Crystal & System & Method & Remark & Result \\
\hline
aqueous conversion of [Ti(C4H3O5)(OH)(H2O)2] (distorted octahedral, singlet, ligand bound by 1 alcohol O and 2 carboxyl O) to [Ti(C4H5O5)(OH)3] (octahedral, singlet, ligand bound by 1 alcohol OH and 2 carboxyl O, protonated at carboxyl O and coordinated alcohol O) & balanced by liquid water; ligand, in any protonation state: L-malate & r2SCAN-D4/SMD//B3LYP-D4 with no outer waters & not checked against measurements & standard free energy change ΔG° at 25 °C 15.1 kJ mol⁻¹ \\
B-Lu co-doped wurtzite AlN with 8.33% B and 8.33% Lu on the cation sites & σ = 0, Al$_{40}$B$_4$Lu$_4$N$_{48}$ SQS (one configuration), homogeneous P reversal, wurtzite → h-BN-like → inverted wurtzite & LDA & the same calculation in r2SCAN+rVV10 missed its lab check; real films switch at far lower fields & E$_c$,int from the path's maximum slope, forward direction 26.9 MV/cm; theoretical intrinsic coercivity from the steepest slope of the polarization-reversal path, backward 29.0 MV/cm \\
Ge-H cleavage in GeH(GeH$_3$)$_2$-H by F⁻ (Ge cluster model, aqueous) & extra explicit H2O: 4, etchant: 1 mol/L, pathway: direct, no adduct & PBE0-D3(BJ)/SMD//B3LYP-D4 & this method missed its lab check; the change with temperature is unreliable; ωB97M-V's barriers for Ge and SiGe are far above those from measured etch rates & log10 of the pseudo-first-order Eyring rate constant per bond in s⁻¹ at 80 °C and 1 mol/L etchant -12.5 \\
SiO$_2$(101) surface (α-cristobalite) bearing 4.9 OH/nm² as single silanols & reaction O-Ru(EtCp)* + H2O + H2O → O-Ru(OH)* + EtCpH + H2O (co-reactant's ligand exchange; following O-H* + Ru(EtCp)(dmpd) → O-Ru(EtCp)* + Hdmpd; the grafted Ru is bonded to one O and one OH of the surface; dmpd = 2,4-dimethylpentadienyl), in-plane supercell area 1.63 nm² & ωB97M-V//r2SCAN+rVV10 & not checked against measurements & coadsorption energy E$_{co}$-ads of both molecules before they react, negative if bound -1.54 eV \\
Zr impurity replacing Hf at the 180° DW on (010) in the polar o-phase (Pca2_1) of HfO$_2$ & wall without tetragonal-mode reversal or polar-layer shift, moving with O kept inside its cation tetrahedron, one q = 0 defect per 53 Å² of wall, located at (0, 0, 0) in the non-polar parent cell & LDA on r2SCAN+rVV10 geometries & not checked against measurements & domain-wall step barrier through the defect, easier direction 0.150 eV; barrier to the wall stepping through the defect in the less favorable direction 0.185 eV; highest overall energy barrier for domain-wall motion past the defect in the easier direction 0.218 eV; maximum cumulative energy rise as the domain wall passes the defect, harder direction 0.223 eV; clean-wall barrier for an equal wall area 0.191 eV \\
gaseous cyclo[C(CH2CH3)CH2CH2CH2CH] & - & PBE0-D3(BJ) & - & μ 0.32 D; highest occupied molecular orbital energy -6.52 eV; computed HOMO-LUMO gap 6.37 eV; zero-point vibration energy 455.7 kJ mol⁻¹; S° at 298 K 354 J/(mol K) \\
the reaction cyclo[C(CHCH2)CHCHCHCH]* → cyclo[C(CHCH2)CCHCHCH]* + H* on Si-terminated IrSi(011) (axes b < a < c) & - & harmonic transition-state theory on r2SCAN+rVV10//rev-vdW-DF2 & the same calculation in rev-vdW-DF2 missed its lab check on barriers & lg(k$_{fwd}$/s⁻¹) at 200 °C 0.8; lg(k$_{fwd}$/s⁻¹) at 300 °C 3.0; lg(k$_{fwd}$/s⁻¹) at 400 °C 4.6; log₁₀(k_−1/s⁻¹), reverse step, per site with θ = 1 for each reacting adsorbate, T = 300 °C 0.9 \\
gaseous RhCp(py) & name: (cyclopentadienyl)(pyridine)rhodium & r2SCAN-D4//ωB97X-D3(BJ) & not checked against measurements; lacks the spin-orbit correction & vertical detachment energy (VDE) of the structurally rearranged anion 1.75 eV \\